r²SCAN predicts that BaLaCu₂O₅ [P4/mmm, #123] has a net magnetization of 0.00 μ_B/atom.
r²SCAN gives Nb₅Ir₃ [P6₃/mcm, #193] a formation enthalpy of -0.42 eV/atom.